transition-state theory on optB88-vdW//r2SCAN+rVV10 (no better than guessing on published processes) gives the initial uptake of dichlorobis(cyclopentadienyl)hafnium with no inhibitor on Cu2O(100) model of Cu native oxide with 5.6 bridging OH nm⁻² compared with amorphous SiO2 with 4.1 OH nm⁻² (precursor partial pressure 10 Pa) (remark: r2SCAN+rVV10 missed its lab check on sticking probabilities; first steps on ideal surfaces, not a film's selectivity; one patch of a glass that a learned potential made; the limits are for a further step that takes 1 s or no time; the reference surface relaxed to a lower form; the slab has a lower form; this approach missed its lab check on selectivity; uptake on SiO2 may be too low) a lower limit of log10 of the uptake rate on oxidised Cu over that on SiO2 at 150 °C of 0.0 and an upper limit of lg(R_Cu,ox/R_SiO2) at T = 150 °C of 1.0.